{"formula": "MgBeSn2As4", "sg": "I-4", "xc": "MACE-MPA-0 (machine-learned potential)", "formation energy per atom [eV atom⁻¹]": -0.23}
{"formula": "TiAgAl2", "sg": "P4mm, no. 99", "case": "(110) surface, 6.3 Å thick", "xc": "HSE", "electronic DOS in a window of about ±0.2 eV centered on the Fermi energy [states/eV per atom]": 0.376}